Computed values

Q: What does LDA give for AgSO4 (space group I-4) (remark: doubtful: it includes the strain energy of another functional's geometry)?
A: The formation energy is -1.18 eV per atom.

Task: estimate the r²SCAN+SOC result for the (110) surface of ScCuSnS3 (space group Cmc21) (10.8 Å film) (remark: doubtful: it includes the strain energy of another functional's geometry).
Answer: surface energy 0.43 J/m²